| crystal | symmetry | system | method | remark | ionization potential (IP) [eV] | lab value |
|---|---|---|---|---|---|---|
| rock-salt CaSe | Fm-3m | (001) surface, 11.8 Å film | PBEsol | - | 4.8 | - |
| diamond-cubic Ge | Fd-3m | (111) surface, 16.4 Å film, hydrogen-capped | r2SCAN | - | 4.5 | - |
| strontium chloride | - | (010)-oriented film, ~13 Å thick | PBE | - | 7.7 | - |
| gallium antimonide | - | (110)-oriented film, roughly 9 Å in thickness, outermost Sb sites occupied by As | r2SCAN | - | 4.8 | - |
| Mo3SeS5 | Cm, #8 | 2D sheet, 1-layer slab | SCAN | doubtful | 5.9 | - |
| InAl3As4 (010) surface | Cm, #8 | slab thickness = 8.2 Å | PBEsol | - | 5.3 | - |
| wurtzite cadmium telluride (11-20) surface | - | slab thickness = 14.0 Å | PBE | - | 5.3 | CdTe (F-43m): ionisation energy 5.8 eV |
| InGaNSb (11-20) surface | P3m1, #156 | slab thickness = 7.7 Å | PBE+D3(BJ) | - | 4.5 | - |
| SnGeSb2Te5 | Cm | (010) surface, 12.2 Å film | r2SCAN+rVV10 | - | 4.6 | - |
| lanthanum yttrium oxide (11-20) surface | P-3m1, #164 | slab thickness = 3.8 Å | HSE06@PBE | - | 5.5 | - |
| hafnium titanate (001) surface | P2/c, #13 | slab thickness = 5.1 Å | PBE | - | 6.1 | - |
| Sc3InN4 (100) surface | I4/mmm, #139 | slab thickness = 11.3 Å | PBEsol | - | 4.0 | - |
| double perovskite BYNO (110) surface | - | slab thickness = 12.0 Å | PBEsol | - | 5.2 | - |
| BiSb3S3Te3 | - | 2D sheet | HSE06@PBE | doubtful | 5.2 | - |
| GaAlNP (11-20) surface | P3m1, #156 | slab thickness = 5.2 Å | LDA | - | 5.5 | - |
| magnesium metasilicate (001) surface | C2/m, #12 | slab thickness = 5.5 Å | PBEsol | - | 6.5 | - |